| crystal | space group | case | theory | remark | result |
|---|---|---|---|---|---|
| WTi2O6 | - | (10-10)-cut slab, ~13 Å thick, indexed on the ordered crystal's axes, outermost Ti replaced by V | GGA-PBEsol | - | N(E) within ~0.2 eV of E_F 0.521 states/eV per atom; near-E_F spin polarization 29.13 %; maximum local spin moment 1.542 μ_B |
| MgPdAuZn | F-43m | (110) surface, 8.8 Å film | rMS-RPBEl | - | N(E) within ~0.2 eV of E_F 0.350 states/eV per atom |
| Au2Ag | Cmcm | (100) surface, 6.1 Å film | r²SCAN+D3(BJ) | doubtful | N(E) within ~0.2 eV of E_F 0.322 states/eV per atom |
| triclinic Pd5Au4Ag2(010) surface | No. 2 | 9.6 Å thin film | HSEsol | - | N(E) within ~0.2 eV of E_F 0.283 states/eV per atom |
| monoclinic PtSeTe | No. 11 | - | HSE06 | - | N(E) within ~0.2 eV of E_F 0.241 states/eV per atom |
| orthorhombic MgY3Pd2CuAl2(010) surface | No. 38 | 18.5 Å thin film | HSE06 | - | N(E) within ~0.2 eV of E_F 0.539 states/eV per atom |
| orthorhombic PdGa3(100) surface | No. 63 | 8.5 Å thin film | optB88-vdW | - | N(E) within ~0.2 eV of E_F 0.289 states/eV per atom |
| TaRuCo | P63/mmc | (10-10) surface, 7.3 Å film | GGA-PBEsol | - | N(E) within ~0.2 eV of E_F 0.638 states/eV per atom; near-E_F spin polarization -24.08 %; maximum local spin moment 0.883 μ_B |